DFT results

At the r2SCAN+rVV10 level, polar Pca2₁ ZrO₂ with cation-site Ta and anion-site N fractions of 12.5% and 6.25% respectively (fully relaxed Zr₂₈Ta₄O₆₀N₄ supercell, one special quasi-random structure) (remark: not checked against measurements) shows a Hill-averaged bulk modulus of 217 GPa and a VRH shear modulus of 111 GPa.
According to PBEsol, polar orthorhombic ZrO₂ with Ge substituting for 9.38% of the cations (fully relaxed Zr₂₉Ge₃O₆₄ supercell, one special quasi-random structure) (remark: not checked against measurements; uncertain, as one strain is very soft) has a Hill-averaged bulk modulus of 189 GPa and a VRH shear modulus of 78 GPa.
According to r2SCAN+rVV10, polar orthorhombic (Pca21) ZrO2 with Y on 6.25% of the cation sites, compensating vacancies on 1.56% of the O sites and uncompensated vacancies on 3.12% of the O sites (stress-free, one quasi-random Zr30Y2O61 cell) (remark: not checked against measurements) has a Hill-averaged bulk modulus of 199 GPa and a VRH shear modulus of 97 GPa.
According to r2SCAN+rVV10, monoclinic Hf₀.₅Zr₀.₅O₂, space group P21/c, with La on 6.25% and P on 6.25% of cation sites (fully relaxed Hf₁₄Zr₁₄La₂P₂O₆₄ supercell, one special quasi-random structure) (remark: not checked against measurements) has a Hill-averaged bulk modulus of 171 GPa and a VRH shear modulus of 76 GPa.
At the r2SCAN level, polar orthorhombic (Pca21) ZrO2 with Pb on 6.25% of the cation sites and compensating vacancies on 3.12% of the O sites (stress-free, one quasi-random Zr30Pb2O62 cell) (remark: not checked against measurements) shows a Hill-averaged bulk modulus of 177 GPa and a VRH shear modulus of 93 GPa.
According to HSE06, Hf₀.₅Zr₀.₅O₂ (polar orthorhombic Pca2₁) doped with Cd on 6.25% of the cation sublattice and charge-balanced by vacancies on 3.12% of O sites (fully relaxed Hf₁₅Zr₁₅Cd₂O₆₂ supercell, one special quasi-random structure) (remark: not checked against measurements) has a Hill-averaged bulk modulus of 204 GPa and a VRH shear modulus of 99 GPa.
According to PBEsol, lanthanum-substituted ZrO₂ in the ferroelectric o-phase (Pca21) with a cation doping level of 6.25%, a compensating vacancy concentration of 1.56% of O sites and sequential dopant filling of adjacent (001) cation layers (fully relaxed Zr₃₀La₂O₆₃ supercell) (remark: not checked against measurements) has a Hill-averaged bulk modulus of 190 GPa and a VRH shear modulus of 92 GPa.
At the r2SCAN+rVV10 level, O-deficient, Cr-doped monoclinic Hf₀.₅Zr₀.₅O₂ (P21/c), 12.5% of cation sites holding Cr and 3.12% of O sites empty for charge neutrality (fully relaxed Hf₁₄Zr₁₄Cr₄O₆₂ supercell, one special quasi-random structure) (remark: not checked against measurements) shows a Hill-averaged bulk modulus of 168 GPa and a VRH shear modulus of 94 GPa.
At the r2SCAN+rVV10 level, polar Pca2₁ Hf₀.₅Zr₀.₅O₂ with cation-site Y and anion-site F fractions of 6.25% and 3.12% respectively (fully relaxed Hf₁₅Zr₁₅Y₂O₆₂F₂ supercell, one special quasi-random structure) (remark: not checked against measurements) shows a Hill-averaged bulk modulus of 215 GPa and a VRH shear modulus of 110 GPa.
According to r2SCAN+rVV10, monoclinic (P21/c) ZrO2 with Al on 6.25% of the cation sites, compensating vacancies on 1.56% of the O sites and uncompensated vacancies on 3.12% of the O sites (stress-free, one quasi-random Zr30Al2O61 cell) (remark: not checked against measurements) has a Hill-averaged bulk modulus of 162 GPa and a VRH shear modulus of 84 GPa.
According to r2SCAN+rVV10, O-deficient, Cd-doped monoclinic Hf₀.₅Zr₀.₅O₂ (P21/c), 3.12% of cation sites holding Cd and 1.56% of O sites empty for charge neutrality (fully relaxed Zr₁₆Hf₁₅CdO₆₃ supercell, one special quasi-random structure) (remark: not checked against measurements) has a Hill-averaged bulk modulus of 184 GPa and a VRH shear modulus of 93 GPa.
At the r2SCAN+rVV10 level, the polar Pca2₁ phase of ZrO₂ with 12.5 cat.% Gd and 12.5 cat.% Ta (fully relaxed Zr₂₄Gd₄Ta₄O₆₄ supercell, one special quasi-random structure) (remark: not checked against measurements; uncertain, as one strain is very soft) shows a Hill-averaged bulk modulus of 189 GPa and a VRH shear modulus of 99 GPa.
At the r2SCAN level, the polar Pca2₁ phase of ZrO₂ with 3.12 cat.% Ba and 6.25 cat.% Nb (fully relaxed Zr₂₉Nb₂BaO₆₄ supercell, one special quasi-random structure) (remark: not checked against measurements) shows a Hill-averaged bulk modulus of 182 GPa and a VRH shear modulus of 97 GPa.
According to LDA, polar Pca2₁ ZrO₂ with cation-site Ga and anion-site F fractions of 12.5% and 6.25% respectively (fully relaxed Zr₂₈Ga₄O₆₀F₄ supercell, one special quasi-random structure) (remark: not checked against measurements; uncertain, as one strain is very soft) has a Hill-averaged bulk modulus of 198 GPa and a VRH shear modulus of 84 GPa.
At the HSE06 level, polar orthorhombic (Pca21) HfO2 with Sr on 9.38% of the cation sites and compensating vacancies on 4.69% of the O sites (stress-free, one quasi-random Hf29Sr3O61 cell) (remark: not checked against measurements; the polar phase is strongly distorted; uncertain, as one strain is very soft) shows a Hill-averaged bulk modulus of 169 GPa and a VRH shear modulus of 40 GPa.
At the PBEsol level, polar orthorhombic (Pca21) ZrO2 with Mg on 3.12% of the cation sites and Mo on 3.12% of the cation sites (stress-free, one quasi-random Zr30MgMoO64 cell) (remark: not checked against measurements) shows a Hill-averaged bulk modulus of 191 GPa and a VRH shear modulus of 98 GPa.